* ZrNbPd2Si4 (Pm): PBEsol average distance from the Nb site to its 7 nearest neighbors 2.619 angstrom